GdGa2AlO6 in R3, +1.5% uniaxial strain along [0001]; MACE-MPA-0 (machine-learned potential); strain energy per atom: 1.508 meV atom⁻¹; applied uniaxial stress (σ > 0 for tension): 3.037 GPa
FeMn3Si4 in R3, rhombohedral, shear strain of +3% between the [1-100] and [0001] directions; MACE-MPA-0 (machine-learned potential); strain energy per atom: 3.997 meV atom⁻¹; shear stress: 3.692 GPa
MgZnHg6SeSTe6 in R3m, -1.5% biaxial strain in the (0001) plane; PET-OMat-S+D3(BJ) (machine-learned potential); strain energy per atom: 3.430 meV atom⁻¹; average in-plane normal stress (+ tensile, − compressive): -1.181 GPa
In3GaSe4 in P3m1, +2% uniaxial strain along [11-20], other dimensions held; SevenNet-l3i5+D3(BJ) (machine-learned potential); strain energy per atom: 2.182 meV atom⁻¹; applied uniaxial stress (σ > 0 for tension): 1.197 GPa
PbFCl-type zirconium oxide sulfide, uniaxial strain ∥ [110]: -2%; DFT (r2SCAN); strain energy per atom: 4.771 meV atom⁻¹; applied uniaxial stress (σ > 0 for tension): -5.667 GPa
ordered Cd0.25Zn0.75O in Cm, monoclinic, (001) in-plane biaxial strain of +1.2%; PBEsol+D3; strain energy per atom: 1.384 meV atom⁻¹; average in-plane normal stress (+ tensile, − compressive): 1.307 GPa
magnesium dioxide in Pa-3, cubic, biaxially strained by +1% in the (110) plane, cell otherwise fixed; DFT (LDA); strain energy per atom: 1.653 meV atom⁻¹; average in-plane normal stress (+ tensile, − compressive): 3.508 GPa
MnCr2O4 in I41md, -1.5% biaxial strain in the (100) plane; PET-OMat-S (machine-learned potential) (remark: doubtful); strain energy per atom: 4.161 meV atom⁻¹; average in-plane normal stress (+ tensile, − compressive): -3.948 GPa